Q: What does r²SCAN+DMFT at 600 K with a fixed double counting, paramagnetic, with an assumed rate for phonons give for WFe2 Laves phase?
A: The resistivity at 600 K by DMFT is 59.4 μΩ cm.

Q: What does TASK give for Ag2AlBSe4 [I-4]?
A: The calculated excess of the least direct gap over the band gap in TASK is 0.04 eV.

Q: What does r²SCAN give for the (010) surface of Li3ZnAl2 [P21/m]?
A: The work function is 4.04 eV.

Task: estimate the Boltzmann equation in r²SCAN result for RbAgHfTe3 [P21/m, No. 11].
Answer: share of the lattice thermal conductivity that is tunnelling between modes at 300 K by the Boltzmann equation in r2SCAN 11.48 %, ratio of the best direction's lattice thermal conductivity to the worst's at 300 K by the Boltzmann equation in r2SCAN 3.82, lattice thermal conductivity in its worst direction at 300 K by the Boltzmann equation in r2SCAN 0.38 W/(m K), mean width of the phonons, as a share of their frequency, at 300 K by the Boltzmann equation in r2SCAN 4.82 %, mean lattice thermal conductivity at 300 K by the Boltzmann equation in r2SCAN 0.93 W/(m K) and mean lattice thermal conductivity in r2SCAN at 300 K in grains of 50 nm 0.6 W/(m K)

Q: What does r²SCAN give for Nb2Co3Ga(20-21) [P63/mmc, No. 194]?
A: The surface energy is 2.52 J/m2.

Q: What does r²SCAN give for ScCoGa5(001) [P4/mmm, No. 123] (no spin)?
A: The surface energy is 1.25 J/m2.

Q: What does Boltzmann equation in PBEsol give for Bi2Si3O9 [P63/m] (temperature: 300)?
A: The mean lattice thermal conductivity at 300 K by the Boltzmann equation in PBEsol is 2.33 W/(m K), the lattice thermal conductivity in its worst direction at 300 K by the Boltzmann equation in PBEsol is 2.25 W/(m K), the ratio of the best direction's lattice thermal conductivity to the worst's at 300 K by the Boltzmann equation in PBEsol is 1.05, the mean width of the phonons, as a share of their frequency, at 300 K by the Boltzmann equation in PBEsol is 2.51 % and the share of the lattice thermal conductivity that is tunnelling between modes at 300 K by the Boltzmann equation in PBEsol is 13.69 %.

Q: What does r²SCAN give for Ca4OF6 [P42/nmc, No. 137]?
A: The lattice thermal conductivity in its best direction at 300 K by the Boltzmann equation in r2SCAN is 5.83 W/(m K).

Q: What does r²SCAN+U give for Sr2MnTiO6 [Fm-3m, No. 225]?
A: The magnetic moment is 0.00 μB/atom.

Task: estimate the r²SCAN+rVV10 result for Ge2SiAs3 [C2/m].
Answer: density 4.71 g/cm³, energy above competing phases 4 meV/atom and cohesive energy 3.76 eV/atom

Q: What does r²SCAN give for BaPtIn6 [P4/mmm, No. 123]?
A: The bulk modulus is 58 GPa.

Task: estimate the r²SCAN result for Aurivillius-phase SrBi2Ta2O9(511) [Cmc21, No. 36].
Answer: surface energy 1.13 J/m2

Task: estimate the GGA-PBEsol result for Ta2PdAl3 [P63/mmc, No. 194].
Answer: volume 15.2 Å³/atom

Task: estimate the ensemble Monte Carlo (on r²SCAN's valleys corrected by HSE06) result for chalcopyrite MgSiAs2.
Answer: fall of the electrons' velocity between the field of its maximum and twice that field at 600 K 13 %, maximum drift velocity of electrons at 600 K 0.684 10⁷ cm/s, field at which electrons reach 90% of their maximum velocity at 600 K 43 kV/cm, electron mobility along the field by Monte Carlo at 600 K 190 cm²/(V s), mean energy of electrons at 100 kV/cm and 600 K 0.323 eV and mean velocity of electrons over their first 50 nm at 100 kV/cm and 600 K 0.94 10⁷ cm/s

Q: What does r²SCAN+rVV10 give for Rb2AgRhCl6 [P-3m1]?
A: The shear modulus is 5 GPa and the Young's modulus is 14 GPa.

Task: estimate the G0W0 from r²SCAN result for Ti3MoN4 [Pm-3m].
Answer: lifetime of electrons at 2 eV by G0W0 3.4 fs, inelastic mean free path of electrons at 2 eV by G0W0 0.7 nm, inelastic mean free path of electrons at 5 eV by G0W0 0.4 nm, lifetime of holes at 2 eV by G0W0 3.6 fs and inelastic mean free path of holes at 2 eV by G0W0 2.94 nm

Q: What does Boltzmann equation in r²SCAN+rVV10, with Ga's mass set to 114.8 give for Ga2SnTe [I-42d, No. 122] (temperature: 300, mass of: Ga, mass: 114.8)?
A: The mean lattice thermal conductivity at 300 K by the Boltzmann equation in r2SCAN, with one element's mass changed is 6.87 W/(m K), the lattice thermal conductivity in its best direction at 300 K by the Boltzmann equation in r2SCAN, with one element's mass changed is 7.22 W/(m K), the lattice thermal conductivity in its worst direction at 300 K by the Boltzmann equation in r2SCAN, with one element's mass changed is 6.16 W/(m K), the ratio of the best direction's lattice thermal conductivity to the worst's at 300 K by the Boltzmann equation in r2SCAN, with one element's mass changed is 1.17, the mean lattice thermal conductivity with one isotope of each element at 300 K by the Boltzmann equation in r2SCAN, with one element's mass changed is 6.98 W/(m K) and the mean width of the phonons, as a share of their frequency, at 300 K by the Boltzmann equation in r2SCAN, with one element's mass changed is 1.31 %.

Task: estimate the r²SCAN result for Ag4SiO4(221) [P42/n, No. 86].
Answer: surface energy 0.63 J/m2

Q: What does r²SCAN give for CsSbTeO6(121) [Imma, No. 74] (remark: may be polar)?
A: The surface energy is 1.29 J/m2.

Task: estimate the r²SCAN result for Cu2CdSiTe2Se2(001) [Fmm2, No. 42] (remark: may be polar).
Answer: surface energy 0.81 J/m2

Q: What does r²SCAN give for Ba2PrOsO6 [C2/m]?
A: The free path beyond which half of the heat is carried at 300 K by the Boltzmann equation in r2SCAN is 3.0 nm and the share of the heat-carrying phonons' scattering that is by four-phonon collisions at 300 K by the Boltzmann equation in r2SCAN is 19.5 %.

Task: estimate the r²SCANh, of the electrons alone, at long wavelengths result for wallisite TlPbCuAs2S5.
Answer: birefringence 0.300 and refractive index 2.735

When FeSi (ε, B20, P213) is measured, the band gap is 0.06 eV.
Task: estimate the HSE result for FeSi [Pm-3m].
Answer: calculated band gap 0.00 eV

Q: What does Eliashberg theory (on r²SCAN's linear response, with PBEsol's spin-orbit correction) give for Ac3Bi2Te [Immm]?
A: The Sommerfeld coefficient γ in r2SCAN, with any correction for spin-orbit coupling is 6.17 mJ/(mol K²), the superconducting temperature by anisotropic Eliashberg theory in r2SCAN, with any correction for spin-orbit coupling is 0.0 K, the electron-phonon coupling λ in r2SCAN, with any correction for spin-orbit coupling is 0.24, the superconducting temperature by isotropic Eliashberg theory in r2SCAN, with any correction for spin-orbit coupling is 0.0 K, the product of λ and the phonons' mean square energy is 23.3 meV² and the logarithmic mean energy of the phonons that couple in r2SCAN, with any correction for spin-orbit coupling is 9.0 meV.